Q: What does ωB97X-D3(BJ) give for gaseous Ni(C2Me2)(CO)2⁺ (doublet, cation of: (2-butyne)dicarbonylnickel)?
A: The zero-point energy correction is 2.743 eV.

Task: estimate the ωB97X-D3(BJ) result for gaseous HfF2(OH)⁻ (singlet, anion of: difluoro(hydroxo)hafnium).
Answer: zero-point energy correction 0.397 eV, smallest harmonic wavenumber 78 cm⁻¹ and highest harmonic frequency 3759 cm⁻¹